r²SCAN+rVV10 predicts that BCl3 adsorbed on Mo(110)-(2×1)-O with 0.5 ML O in threefold hollows (intact molecule, surface coverage 0.89 nm^-2) (remark: at best metastable, as a reacted form is lower in r2SCAN+rVV10) has a shortest adsorbate-surface Cl(ads)···Mo(surf) contact (non-bonded) of 3.37 Å and a maximum adsorption-induced B–Cl bond length change of 0.026 Å.